At the rev-vdW-DF2 level, a parallel bilayer of H-WTe2 on ZrS2 midway between AbC AbA and AbC BcB stacking (stacking order: bottom → top, anions: uppercase, in-plane lattices: strained to match) (remark: not checked against measurements; rough, as the gap is nearly or fully closed; sensitive to the choice of valence shells) shows an energy relative to AbC AbA stacking of 26.77 meV per unit cell and an interlayer spacing between the facing atomic planes of 3.260 Å.
According to rev-vdW-DF2, a parallel bilayer of H-WTe2 on SnS2 midway between AbC AbA and AbC BcB stacking (stacking order: bottom → top, anions: uppercase, in-plane lattices: strained to match) (remark: not checked against measurements; rough, as the gap is nearly or fully closed; sensitive to the choice of valence shells) has an energy relative to AbC AbA stacking of 15.41 meV per unit cell and an interlayer spacing between the facing atomic planes of 3.291 Å.